Compound, Space group, System, Functional, Result
Co2NiAl, I4/mmm, "Pt substituting for Ni, 1 in 8", DFT (PBEsol), a-axis lattice constant 3.542 angstrom; unit-cell parameter c 7.080 angstrom; average of the 12 shortest interatomic distances from the doping site 2.554 angstrom; ΔV/V (per-atom volumes) 1.633 %
Al3GaN4, "P3m1, No. 156", "C incorporated on the N sublattice (site 1 of 4), 1 of 16 replaced", DFT (LDA), a-axis lattice constant 3.111 angstrom; unit-cell parameter c 10.10 angstrom; average of the 4 shortest interatomic distances from the doping site 1.940 angstrom; ΔV/V (per-atom volumes) 1.117 %